r2SCAN-D4/SMD//B3LYP-D4 predicts that acid hydrolysis of the Si–C bond in the low-k organosilicate cluster model SiF3-CH3 by aqueous H3O⁺ (1 M etchant, 2 more waters treated explicitly, associative channel) (remark: this method missed its lab check; probably too high, as the hydronium must stay beside the bond) has a relative Gibbs energy of the pre-reactive complex (25 °C, separated reactants as zero) of 35.3 kJ mol⁻¹, a G(adduct intermediate) − G(separated reactants) at 25 °C of 68.1 kJ mol⁻¹, a Gibbs energy of the second transition state relative to the separated reactants (Si-O forms, Si-C breaks and 2 H transfers, 25 °C) of 167.8 kJ/mol and a Gibbs free energy change from the separated reactants to the product complex at 25 °C of -26.2 kJ mol⁻¹. ωB97M-V/C-PCM//B3LYP-D4 predicts that Ge–Ge bond scission by HF2⁻ in water for the germanium model cluster Ge(GeH3)(OH)2–GeH3 (1 M etchant, 3 more waters treated explicitly, associative channel) (remark: this method missed its lab check) has a relative Gibbs energy of the pre-reactive complex (25 °C, separated reactants as zero) of 14.4 kJ mol⁻¹, a Gibbs free energy change at 25 °C from the separated reactants to transition state 1 (Ge-F bond-forming step) of 49.7 kJ mol⁻¹, a G(adduct intermediate) − G(separated reactants) at 25 °C of 37.9 kJ mol⁻¹, a relative Gibbs free energy of transition state 2 at 25 °C (Ge–Ge bond cleavage and H transfer, separated reactants taken as zero) of 128.5 kJ mol⁻¹ and a Gibbs free energy change from the separated reactants to the product complex at 25 °C of 4.3 kJ mol⁻¹. PBE0-D3(BJ)/SMD//B3LYP-D4 gives the wet-etch step in which NH3 in water breaks the Si-O bond of the SiO2 cluster model Si(OH)3-OSiH3 (1 M etchant, 3 more waters treated explicitly, associative channel) (remark: this method missed its lab check) a relative Gibbs energy of the pre-reactive complex (25 °C, separated reactants as zero) of 16.0 kJ mol⁻¹, a Gibbs free energy change at 25 °C from the separated reactants to transition state 1 (Si-N bond-forming step) of 54.0 kJ mol⁻¹, a G(adduct intermediate) − G(separated reactants) at 25 °C of 40.9 kJ mol⁻¹, a ΔG(isolated reactants → transition state 2) for cleavage of the Si–O bond at 25 °C of 107.9 kJ mol⁻¹ and a Gibbs free energy change from the separated reactants to the product complex at 25 °C of 68.6 kJ mol⁻¹. ωB97M-V/SMD//B3LYP-D4 predicts that the cleavage of the Hf–O bond by aqueous F⁻ in the Hf(OH)3-OHf(OH)3 cluster model of HfO2 (3 extra explicit H2O, [etchant] = 1 M, incoming ligand coordinates to the metal first) (remark: this method missed its lab check; includes the metal's uptake of water; the metal may hold too few waters; forms with a further bridge, which can be much lower, were left out) has a relative Gibbs energy of the pre-reactive complex (25 °C, separated reactants as zero) of -40.6 kJ mol⁻¹, a Gibbs free energy change at 25 °C from the separated reactants to transition state 1 (Hf-F bond-forming step) of -14.5 kJ mol⁻¹, a ΔG(INT) relative to isolated reactants (bond unbroken, new metal-bound group other than H₂O, T = 25 °C) of -101.9 kJ mol⁻¹, a ΔG(isolated reactants → transition state 2) for cleavage of the Hf–O bond at 25 °C of -48.7 kJ mol⁻¹ and a Gibbs free energy change from the separated reactants to the product complex at 25 °C of -48.8 kJ mol⁻¹. ωB97M-V/C-PCM//B3LYP-D4 predicts that the aqueous cleavage of the Ti-N bond of Ti(OH)3-NHTi(OH)3 (a cluster model of the oxidised surface of a nitride of Ti) by HO2⁻ (keeping its O-O bond) (3 extra explicit H2O, [etchant] = 1 M, incoming ligand coordinates to the metal first) (remark: this method missed its lab check; includes the metal's uptake of water; the metal may hold too few waters; forms with a further bridge, which can be much lower, were left out) has a relative Gibbs energy of the pre-reactive complex (25 °C, separated reactants as zero) of -75.2 kJ mol⁻¹, a Gibbs free energy change at 25 °C from the separated reactants to transition state 1 (Ti-O bond-forming step) of -42.5 kJ mol⁻¹, a free energy of intermediate 1 (bond not yet cleaved, new ligand other than water bound to the metal) at 25 °C with respect to the separated reactants of -65.8 kJ mol⁻¹, a Gibbs free energy of TS2 (2 H transfers) relative to the separated reactants at 25 °C of -46.7 kJ mol⁻¹, a Gibbs free energy change at 25 °C from the separated reactants to the second intermediate, with the bond intact and a new non-water ligand on the metal center of -74.2 kJ mol⁻¹ and a free energy of the third transition state (Ti-N bond breaking) with respect to the isolated reactants at 25 °C of -84.6 kJ mol⁻¹. ωB97M-V/C-PCM//B3LYP-D4 gives the aqueous cleavage of the Si-B bond of Si(OH)3-BH3⁻ (a cluster model of boron-doped silicon) by HF2⁻ (direct mechanism with no adduct intermediate, 3 additional explicit waters, etchant concentration 1 mol/L) (remark: this method missed its lab check; continuum solvation is poor at so high a charge) a relative Gibbs energy of the pre-reactive complex (25 °C, separated reactants as zero) of 17.9 kJ mol⁻¹, a ΔG(TS1) vs. separated reactants (H transfer, 25 °C) of 113.4 kJ mol⁻¹, a Gibbs free energy of the intermediate (bond intact) relative to the separated reactants at 25 °C of 34.6 kJ mol⁻¹, a Gibbs energy of the second transition state relative to the separated reactants (Si-F forms and Si-B breaks, 25 °C) of 69.4 kJ/mol and a Gibbs free energy change from the separated reactants to the product complex at 25 °C of -99.3 kJ mol⁻¹. LC-ωPBE-D3(BJ)/SMD//B3LYP-D4 predicts that the scission of the Si-N bond of Si(NH2)3-NH2 (a Si3N4 model cluster) by H2PO4⁻ in aqueous solution (1 M etchant, 3 more waters treated explicitly, associative channel) (remark: this method missed its lab check) has a relative Gibbs energy of the pre-reactive complex (25 °C, separated reactants as zero) of 4.6 kJ mol⁻¹, a Gibbs free energy change at 25 °C from the separated reactants to transition state 1 (Si-O bond-forming step) of 25.8 kJ mol⁻¹, a free-energy difference at 25 °C (first intermediate, an adduct, minus separated reactants) of -26.3 kJ mol⁻¹, a G_rel of intermediate 2 (adduct, 25 °C, reference: reactants at infinite separation) of -25.6 kJ mol⁻¹, a ΔG(isolated reactants → transition state 2) for cleavage of the Si–N bond at 25 °C of -13.2 kJ mol⁻¹ and a Gibbs free energy change from the separated reactants to the product complex at 25 °C of -95.1 kJ mol⁻¹. ωB97M-V/SMD//B3LYP-D4 gives the wet-etch reaction in which aqueous F⁻ breaks the Si-Si bond of silicon modeled as a Si(SiH3)3-SiH3 cluster (direct mechanism with no adduct intermediate, 3 additional explicit waters, etchant concentration 1 mol/L) (remark: this method missed its lab check) a relative Gibbs energy of the pre-reactive complex (25 °C, separated reactants as zero) of 33.8 kJ mol⁻¹, a ΔG‡ of the first step (concerted Si–F formation and Si–Si cleavage) measured from the separated reactants at 25 °C of 128.7 kJ mol⁻¹, a free energy at 25 °C of the bond-cleaved intermediate with a new group on the centre, relative to the isolated reactants of 115.6 kJ mol⁻¹, a Gibbs free energy of TS2 (Si–O bond formation with H transfer) relative to the separated reactants at 25 °C of 124.1 kJ mol⁻¹ and a Gibbs free energy change from the separated reactants to the product complex at 25 °C of 1.8 kJ mol⁻¹. PBE0-D3(BJ)/SMD//B3LYP-D4 predicts that HF-mediated Si–O bond hydrolysis in Si(OH)3–OSi(OH)3 (SiO2 cluster model) in water (1 M etchant, 3 more waters treated explicitly, associative channel) (remark: this method missed its lab check) has a relative Gibbs energy of the pre-reactive complex (25 °C, separated reactants as zero) of 3.7 kJ mol⁻¹, a relative Gibbs free energy of TS1 (Si-O bond forming and 2 H transfers, 25 °C, separated reactants set to zero) of 79.7 kJ mol⁻¹, a G(adduct intermediate) − G(separated reactants) at 25 °C of 69.1 kJ mol⁻¹, a free energy of the second transition state (Si–O bond breaking and 2 hydrogen transfers) with respect to the isolated reactants at 25 °C of 82.4 kJ mol⁻¹ and a Gibbs free energy change from the separated reactants to the product complex at 25 °C of 24.0 kJ mol⁻¹. r2SCAN-D4/SMD//B3LYP-D4 gives the aqueous cleavage of the Ge-S bond of Ge(OH)3-SGeH3 (a cluster model of sulfur-passivated germanium) by F⁻ (1 M etchant, 3 more waters treated explicitly, associative channel) (remark: this method missed its lab check) a relative Gibbs energy of the pre-reactive complex (25 °C, separated reactants as zero) of 9.2 kJ mol⁻¹, a Gibbs free energy change at 25 °C from the separated reactants to transition state 1 (Ge-F bond-forming step) of 29.8 kJ mol⁻¹, a G(adduct intermediate) − G(separated reactants) at 25 °C of 10.4 kJ mol⁻¹, a ΔG(isolated reactants → transition state 2) for cleavage of the Ge–S bond at 25 °C of 37.7 kJ mol⁻¹ and a Gibbs free energy change from the separated reactants to the product complex at 25 °C of 26.9 kJ mol⁻¹. LC-ωPBE-D3(BJ)/SMD//B3LYP-D4 gives the Si-N cleavage reaction in the SiN_x wet etch by aqueous HF (model cluster Si(NH2)2F-NHSiH3) (1 M etchant, 2 more waters treated explicitly, associative channel) (remark: this method missed its lab check) a relative Gibbs energy of the pre-reactive complex (25 °C, separated reactants as zero) of 20.7 kJ mol⁻¹, a free-energy difference at 25 °C (first intermediate, an adduct, minus separated reactants) of -49.1 kJ mol⁻¹, a ΔG(TS2) vs. separated reactants (Si–O formation, 2 H transfers, 25 °C) of 7.9 kJ mol⁻¹, a G_rel of intermediate 2 (adduct, 25 °C, reference: reactants at infinite separation) of -84.1 kJ mol⁻¹, a ΔG(INT3, adduct) vs. separated reactants at 25 °C of -35.2 kJ mol⁻¹ and a fourth transition-state free energy with respect to infinitely separated reactants (hydrogen transfer, 25 °C) of -34.1 kJ mol⁻¹. LC-ωPBE-D3(BJ)/SMD//B3LYP-D4 predicts that the aqueous cleavage of the Ge-H bond of GeH(GeH3)F-H (a cluster model of germanium) by HF2⁻ (3 further explicit waters, etchant at 1 mol/L, direct path with no adduct) (remark: this method missed its lab check) has a relative Gibbs energy of the pre-reactive complex (25 °C, separated reactants as zero) of 22.8 kJ mol⁻¹, a Gibbs energy of the transition state relative to the separated reactants (Ge-F forms, Ge-O forms, Ge-H breaks and 2 H transfers, 25 °C) of 128.8 kJ/mol and a Gibbs free energy change from the separated reactants to the product complex at 25 °C of 3.1 kJ mol⁻¹.